Simulation summary

Hf7TiO16 (P1), (001) surface by r²SCAN => surface energy γ 1.5 J/m2
alpha-CoI2 (P-3m1), (10-12) surface by r²SCAN+rVV10 => surface energy γ 0.3 J/m2
SrPbGeO4 (010) (P2_12_12_1, #19) by r²SCAN => surface energy γ 0.6 J/m2
orthorhombic tungsten hemicarbide (101) by r²SCAN => surface energy γ 2.9 J/m2
Y4Pd2InGe4 (C2/m), (100) surface by r²SCAN => surface energy γ 1.3 J/m2
MgSi2 (110) (P4_332, #212) by r²SCAN (remark: perhaps lowered by a distortion) => surface energy γ 0.4 J/m2
ZnSnSb2 (I-42d), (116) surface by r²SCAN+rVV10 => surface energy γ 0.7 J/m2
Pb2PoTe (10-14) (R-3m, #166) by r²SCAN+rVV10 => surface energy γ 0.3 J/m2
SrGa2Te4 (010) (Cccm, #66) by r²SCAN => surface energy γ 0.3 J/m2
Sc2V3O8 (100) (C2/m, #12) by r²SCAN => surface energy γ 1.0 J/m2
Nb5Bi (001) (P4_2/mmc, #131) by r²SCAN => surface energy γ 1.7 J/m2
Sc2InS4 (20-1) (C2/m, #12) by r²SCAN => surface energy γ 0.3 J/m2
NaAsS2 (P21/c), (100) surface by r²SCAN+rVV10 => surface energy γ 0.3 J/m2
alpha-CuVO3 (0001) (R-3, #148) by r²SCAN => surface energy γ 0.5 J/m2
Ba4LaO5 (001) (I4/m, #87) by r²SCAN => surface energy γ 0.4 J/m2
alpha-Sr2V2O7 (P-1), (001) surface by r²SCAN => surface energy γ 0.5 J/m2
SbAs3Te6 (P21/m), (20-5) surface by r²SCAN+rVV10 => surface energy γ 0.2 J/m2
Zr2Fe2Ni5 (130) (C2/m, #12) by r²SCAN => surface energy γ 2.3 J/m2
SrNdAlO4 (001) (I4mm, #107) by r²SCAN (remark: may be polar) => surface energy γ 1.2 J/m2
Cu13Si2 (2-10) (P-1, #2) by r²SCAN+rVV10 => surface energy γ 1.7 J/m2
K4RuO5 (11-1) (C2, #5) by r²SCAN (remark: may be polar) => surface energy γ 0.4 J/m2
Mg2CdZn2S5 (I-4m2), (100) surface by r²SCAN+rVV10 => surface energy γ 0.7 J/m2
RbAlSi3O8 (001) (P-1, #2) by r²SCAN => surface energy γ 1.2 J/m2
BaIn4Se7 (001) (Pc, #7) by r²SCAN+rVV10 (remark: perhaps lowered by a distortion) => surface energy γ 0.5 J/m2